When a N dopant on an O site in BaVO$_2$H (Pmmm, no. 47) (1 in every 12 substituted) is calculated with hybrid DFT (HSE06) (remark: doubtful: it includes the strain energy of another functional's geometry), the substitutional energy is 3.67 eV.